ZrMo2O8 [Pmn21] | HSE06 | computed energy band gap: 4.86 eV
FeAlO₃ (iron aluminum oxide) [R3̄, no. 148] | HSE06 | computed energy band gap: 3.49 eV
MgTe (magnesium telluride) [P4₂/mnm, no. 136] | HSE06 | computed energy band gap: 3.29 eV [experiment: MgTe (phase not stated): band gap = 3.49 eV]
BaFNOSr₂ [Pnma, no. 62], no spin | HSE06 | computed energy band gap: 2.47 eV
Cs₂CuMnS₂Se₂ [Fdd2, no. 43] | HSE06 | computed energy band gap: 0.76 eV
ordered Sn₀.₅Si₀.₅S₂ [I4̄, no. 82] | DD-r2SCANH with spin-orbit coupling | computed energy band gap: 3.98 eV
B₆N₆Zn [Cm, no. 8] | HSE06 | computed energy band gap: 2.40 eV
SnH6C2P2O6 [P63] | HSE06 | computed energy band gap: 6.52 eV
Bi₂Cu₃LaO₃S₃ [Pmmn, no. 59] | HSE06 | computed energy band gap: 2.15 eV
LiMoSe2 [P-1] | HSE06+D3 | computed energy band gap: 1.21 eV
ordered Hg₀.₇₅Zn₀.₂₅S [I4̄2m, no. 121] | an optimally tuned hybrid with spin-orbit coupling | computed energy band gap: 1.07 eV
BaO₅Si₂ [Cmce, no. 64] | r2SCAN | computed energy band gap: 4.87 eV